Simulation summary

Q: What does r2SCAN+U give for neutral v_O in SrMnP₂O₇ (space group No. 14) (O-rich)?
A: The defect formation energy is 4.28 eV.

Task: estimate the DFT-r2SCAN result for LiGaGe (space group No. 186).
Answer: heat of formation -0.32 eV per atom

Q: What does DFT-r2SCAN give for the (010) face of Nb₄Ru (space group No. 12)?
A: The surface energy γ is 2.43 J/m^2.

Task: estimate the DFT-r2SCAN result for Ag₂GeTeS₂ (space group No. 9).
Answer: net spin moment 0.00 μ_B/atom